DFT results

We ran PBEsol+DMFT at 600 K with a fixed double counting, paramagnetic on Co1 Pd11 Si6 [Amm2, no. 38] (double counting: fixed, bands: pbesol, kelvin: 600) and found that its DMFT spectral gap in the paramagnetic state is 0.0 eV, its ratio of the DMFT effective mass to the band mass is 1.81, its DMFT Sommerfeld coefficient per mole of formula units is 31.0 mJ/(mol K²), its maximum persistent local moment μ_loc (one Cartesian component, paramagnetic DMFT) is 0.78 μ_B and its largest instantaneous local magnetic moment along one axis from DMFT is 1.52 μ_B.
When Ba2 Fe1 N3 Sr1 [P-1, no. 2] is calculated with r2SCAN, the magnetization M is 0.00 μB per atom.
When Li1 Na1 Pd1 Se2 [Cmc21, no. 36] is calculated with r2SCAN, the optical dielectric constant calculated with r2SCAN is 8.39.
We ran r2SCAN on the (211) Co5 Ga8 surface [P4/mmm, no. 123] and found that its surface energy is 1.53 J/m^2.
When O8 Si2 V3 [Pc, no. 7] is calculated with r2SCAN+U, the bulk modulus K is 186 GPa.
When Al1 Cu1 S1 Se1 [Pna21, no. 33] is calculated with HSE06, the calculated band-gap energy is 2.82 eV.
When Ga2 Sr2 Te5 [Pbca, no. 61] is calculated with r2SCAN, the magnetization M is 0.00 μB per atom.
We ran r2SCAN on In1 Mg2 O4 [P1, no. 1] and found that its formation energy from the elements is -2.25 eV atom⁻¹.
When Ge1 Pd1 S3 [C2/m, no. 12] is calculated with HSE06 with spin-orbit coupling, the calculated band-gap energy is 2.17 eV.
We ran r2SCAN on niobium dioxyfluoride [Cmcm, no. 63] and found that its cell volume per atom is 17.4 Å³ per atom.
We ran r2SCAN on the (210) surface of FePd [P21/m] and found that its surface energy is 1.69 J/m^2.
When Sc2Co4SnGe [P4/mmm] is calculated with PBEsol, the magnetization M is 0.26 μB per atom.